Computed values

* Ga-Zn-O in the amorphous phase (Ga:Zn at. ratio 2:1), Zn atom (bonded to 4 O; to 5 O without the defect; 2.12 Å from the defect) at an O vacancy (charge 0; the missing O was bonded to 2 Ga and 1 Zn; nearest metals Ga at 1.4 Å, Ga at 1.5 Å, Zn at 2.1 Å, Zn at 3.1 Å and Ga at 3.1 Å): r2SCAN (remark: such values missed their lab check; a learned potential made the glass) ⁶⁷Zn quadrupole coupling constant (C_Q) -20.1 MHz, quadrupolar asymmetry parameter η_Q 0.83
* sphalerite (ZnS), point defect Pb_Zn, spin magnetic moments of 1 and 0 μB in charge states +1 and 0, respectively: r2SCAN (remark: such values missed their lab check) reorganization energy in charge state +1, from the optimized geometry of charge state 0 0.35 eV, Huang–Rhys factor in charge state +1, starting from the geometry of charge state 0 11, effective vibrational energy ħΩ of the charge +1 state along the +1/0 configuration coordinate 29 meV, reorganization energy in charge state 0, from the optimized geometry of charge state +1 0.40 eV, Huang–Rhys factor in charge state 0, starting from the geometry of charge state +1 12, effective vibrational energy ħΩ of the charge 0 state along the +1/0 configuration coordinate 30 meV
* RhSi in Pnma, one Cl atom captured by the Si monovacancy, Cl coordinated by 6 Rh and 2 Si, vacancy formation energy included, Cl from HCl releasing H2, removed Si referenced to elemental Si: r2SCAN+rVV10 on rescaled r2SCAN geometries (remark: not checked against measurements) solution energy without ZPE correction 3.80 eV, dissolution energy with r2SCAN zero-point correction 3.79 eV
* a rearranged form of amorphous Al2O3 with OH, after replacing 0.9 OH per nm² by Cl, 1.11 nm² cell: r2SCAN+rVV10 (remark: a rebuilt layer, which a real surface needn't reach; from a provisional projection; one patch of a glass that a learned potential made) average Cl–Al ICOHP of added Cl bonded to 1 Al -7.47 eV, avg. Cl-Al bond order from ICOBI, added Cl on 1 Al 0.88
* the gas-phase ligand exchange Ti(N(CH3)2)3Cp + SiH2Cl2 → Ti(N(CH3)2)2CpCl + SiH2ClN(CH3)2: transition-state theory with Eckart tunneling on ωB97M-V//ωB97X-D3(BJ) (remark: not checked against measurements) log10 k_HPL at 100 °C (k in cm³/molecule/s) -21.3, log10 k_HPL at 200 °C (k in cm³/molecule/s) -20.5, log10 k_HPL at 300 °C (k in cm³/molecule/s) -20.0, log10 k_HPL at 400 °C (k in cm³/molecule/s) -19.6
* In-Ga-O in the amorphous phase (In:Ga at. ratio 1:2), O atom (bonded to 3 Ga; 2.91 Å from the defect) at an O vacancy (charge +2; the missing O was bonded to 3 Ga; nearest metals Ga at 2.1 Å, Ga at 2.4 Å, Ga at 2.5 Å, In at 3.2 Å and Ga at 3.3 Å): r2SCAN (remark: not checked against measurements; a learned potential made the glass; without the cell's charged background, about 0.2 eV higher per unit of positive charge; with the core hole its sign may differ) O 1s binding energy shift in the initial-state approximation, relative to the O mean in the pristine film 0.68 eV, initial-state contribution to the O 1s binding energy shift, referenced to the same atom with no defect present 0.50 eV
* Si4O5N2 layer on the (001) surface of silicon, Si atom (bonded to 1 H at 1.50 Å and 3 Si at 2.36 to 2.43 Å; bonded to the added H; 0.8 Å into the Si from the interface) at an O vacancy with added H (charge +1; 0.1 Å into the Si from the interface) in a stack: PBEsol ΔSCF on HSE06 geometries (remark: atoms' shifts narrowly missed their lab check; one small model of the interface; the frozen core made Si's shifts 12% too large in test molecules) Si 2p core-level shift (CLS) referenced to the same atom in the defect-free cell -0.32 eV, contribution of initial-state effects to the silicon 2p XPS shift compared with the same atom without the defect -0.25 eV, screening part of the defect-induced Si 2p core-level shift (same atom, with vs. without the defect) -0.07 eV
* In-Zn-O in the amorphous phase (In:Zn at. ratio 1:2), 12 O atoms (those within 4 Å of the defect) at an O vacancy holding one H (charge +1; as H on metal; the missing O was bonded to 4 Zn; nearest metals Zn at 1.9 Å, Zn at 1.9 Å, Zn at 2.0 Å, Zn at 2.5 Å and Zn at 3.5 Å): r2SCAN (remark: not checked against measurements; a learned potential made the glass; without the cell's charged background, about 0.2 eV higher per unit of positive charge) average initial-state O 1s core-level binding energy shift relative to the same atoms in the defect-free structure 0.09 eV
* single Mg atom adsorbed at the B step edge (triangular microfacet) of Ti(0001): transition-state theory on RPBE with PBEsol's prefactor (remark: the same calculation in r2SCAN+rVV10 missed its lab check on barriers) step-down hop rate per path at 25 °C 2.4 s⁻¹, step-down hop rate per path at 100 °C 630 s⁻¹, step-down hop rate per path at 250 °C 360000 s⁻¹, step-down hop rate per path at 400 °C 1.2e+07 s⁻¹
* AlAs in F-43m, Al-site Be at the 30° As-core Shockley partial, Burgers vector 1/6⟨112⟩, line along ⟨110⟩, glide plane (111), core structure: glide set, with its core atoms paired along the line, one defect per 16.1 Å of line: r2SCAN (remark: this method missed its lab check in Si; includes the potential of a charged line, which depends on the cell) dislocation binding energy of the defect with charge -1, positive if attractive 0.31 eV
* the aqueous oxidation of the Si-H bond of Si(OH)-H on an edge of a ten-atom cage cut from silicon and capped with H, as on a (100) face (a cluster model of silicon) by H2O2 with HF, 3 further explicit waters, etchant at 1 mol/L, its parts already together, an alternative to the lowest path found, one-step oxidation: PBE0-D3(BJ)/SMD//B3LYP-D4 (remark: this method missed its lab check) overall free-energy barrier ΔG‡ (25 °C, largest climb from the reactants or any earlier minimum) 107.4 kJ/mol
* amorphous SiO2 surface model (OH coverage = 4.1 nm⁻²), band of the O-C stretch of CH3 bonded to O (mixed with the Si-O stretch of O bonded to Hf and Si; 2 modes per cell) at the reacting site after the step O-H* + O-Hf(OMe)3* → (O)2Hf(OMe)2* + MeOH (earlier: Hf(OMe)4 monomer binds at O-H and loses OMe as MeOH), cell area 1.5 nm²: rev-vdW-DF2 (remark: not checked against measurements; one small patch, and a learned potential made the glass; the product may have lower forms) IR intensity per cell with the field normal to the surface 470 km/mol
* HfZrO4 in Pc, (Ta_Hf + H_i) complex, polar orthorhombic phase, Hf and Zr in alternate (001) planes, charge -1, C1 symmetry, local vibrational mode: the 2nd highest of 3: r2SCAN harmonic frequency shift on replacing the defect's hydrogen with deuterium -410.5 1/cm, harmonic isotopic frequency ratio ω_H/ω_D (D substituted for the H atom of the defect) 1.395
* β-Si3N4, (C_Si + Mg_Si) complex, charge -1, spin 1/2, about C1 symmetry, nucleus: N with 2 Si at 1.70 Å, with the most spin: HSE06 ¹⁴N HFC principal value A_ii (lowest in magnitude) -3.29 MHz, principal component of A(¹⁴N) with the second-largest magnitude -3.93 MHz, ¹⁴N HFC tensor principal value of greatest magnitude 92.2 MHz, core-polarization correction to the ¹⁴N Fermi-contact hyperfine coupling -31.6 MHz
* germanium diffusion along the (11-21)[1-100] symmetric tilt grain boundary in hexagonal close-packed ruthenium: PBEsol (remark: the same calculation in r2SCAN missed its lab check) segregation energy relative to the most stable site in bulk Ru (negative = favourable) -0.73 eV
* H-covered Ge(110), reaction Cl(g) + H* → HCl(g) (abstraction by a radical) at a surface Ge atom, 1.36 nm² cell: HSE06-D3(BJ)//r2SCAN+rVV10 with a ωB97M-V cluster correction (remark: r2SCAN+rVV10 missed its lab check on barriers; no saddle was found) overall kinetic barrier for reaction and desorption (largest cumulative climb between any state and a later one) 0.17 eV
* α-Bi2Se3, point defect S_Se, at the 3a Wyckoff position with 6 Bi nearest neighbours, average distance 3.07 Å: r2SCAN+rVV10 Bader charge on S for defect charge state q = 0 -1.02 e
* cubic BAs in F-43m, interstitial bromine diffusion, path: the lowest for long-range travel, charge +1: r2SCAN (remark: a rival form or path lies close; an unconfirmed saddle; not checked against measurements) E_m(ΔV/V_0 = -1.5%, hydrostatic strain) 1.127 eV, E_m(ΔV/V_0 = +1.5%, hydrostatic strain) 1.102 eV, E_m at -2% biaxial (001) in-plane strain, most favourable orientation 0.705 eV, E_m at +2% biaxial (001) in-plane strain, most favourable orientation 0.900 eV, lowest migration barrier over all orientations with uniaxial stress along [110] giving -1% strain 1.150 eV, lowest migration barrier over all orientations with uniaxial stress along [110] giving +1% strain 1.193 eV
* hydroxylated monoclinic ZrO2(001), with 7.5 bridging OH per nm², C atom (in C4H10AlO; bonded to H, O and 2 C) of the adsorbed product of the step O-H* + AlMe2(OiPr) → O-AlMe(OiPr)* + CH4, coverage 0.93 per nm²: PBEsol ΔSCF on r2SCAN+rVV10 geometries (remark: its lab check passed, but had no case like this; the product may have lower forms) C 1s core ionization energy (relative to the vacuum level of the surface with no adsorbate, calibrated using one experimental peak) 290.98 eV
* the reaction Ni(iPr-amd)* → Ni* + iPr-amd* on Al-terminated NiAl(100), iPr-amd: N,N'-diisopropylacetamidinate: harmonic transition-state theory on rev-vdW-DF2 (remark: this method missed its lab check on barriers; no saddle was found on the path) log₁₀ of the forward rate constant k_f (s⁻¹) at 200 °C 5.9, log₁₀ of the forward rate constant k_f (s⁻¹) at 300 °C 7.3, log₁₀ of the forward rate constant k_f (s⁻¹) at 400 °C 8.4, lg(k_rev/s⁻¹) at 300 °C, site-normalised, unit coverages 3.9
* wurtzite GaN in P63mc, Fe on Ga's site next to Li on Ga's site, charge +1, spin 3, about Cs symmetry, nucleus: Ga with 4 N at 1.93 to 1.96 Å, 3.2 Å from the atom with the most spin, mean of 2 alike, the lower in isotropic coupling's size of 2 such: PBEsol on HSE06 geometries (remark: may be spin-contaminated; not a gapped ground state in this method; the isotropic part lacks core polarization) isotropic hyperfine parameter a(⁶⁹Ga) -3.85 MHz, anisotropic part (A∥ − a_iso)/2 of the ⁶⁹Ga hyperfine interaction 1.09 MHz
* reaction of Nb(NH2)2Cl3 with NH3 to form Nb(NH2)3Cl2 and HCl in the gas phase: ωB97M-V//ωB97X-D3(BJ) (remark: this method missed its lab check on transition metals' reaction enthalpies) ΔH of reaction at 298 K 56.7 kJ/mol, Gibbs free energy of the products relative to the reactants at 100 °C and 1 bar 54.8 kJ/mol, Gibbs free energy of the products relative to the reactants at 200 °C and 1 bar 54.2 kJ/mol, Gibbs free energy of the products relative to the reactants at 300 °C and 1 bar 53.4 kJ/mol, Gibbs free energy of the products relative to the reactants at 400 °C and 1 bar 52.5 kJ/mol
* V_Si defect in the near-interface region of SiO2-on-Si0.75Ge0.25(110) with Si0.75Ge0.25 pseudomorphically strained to Si, 6.5 Å from interface 2 on the Si0.75Ge0.25 side, at a site with 2 Ge and 2 Si nearest neighbours: HISS (remark: one site in one model; shallow levels aren't counted) stable charge state at the VBM of Si0.75Ge0.25 1 e, charge state with the lowest formation energy for E_F at the CBM of Si0.75Ge0.25 -1 e
* bare InAs(001)-β2(2×4), neutral C atom on As's site, 2.96 nm² surface cell: HSE06-D3(BJ)//r2SCAN+rVV10 (remark: r2SCAN+rVV10 missed its lab check; a carrier lies partly on the slab's underside; its electronic state is in doubt; may include the trapping of the dopant's carrier) segregation energy from the seventh atomic layer to the top atomic layer, negative if favourable -0.31 eV, segregation energy from the seventh atomic layer to the third atomic layer (a fourfold site) (negative if favourable) -0.47 eV, segregation energy from the seventh atomic layer to the third atomic layer (a threefold site next to one anion) (negative if favourable) -0.25 eV, E_seg (layer 7 → layer 5), negative if favorable -0.29 eV